Within evGW@r2SCAN, Ag2HgSnSTe3 (space group Cm, No. 8) (under biaxial strain of -0.8% in the (010) plane) (remark: doubtful) is found to have a calculated min. direct gap of 0.255 eV.
Within LDA, Cu2HgSiS4 (space group I-42m, No. 121) is found to have a CBM effective mass of 0.12 m_0.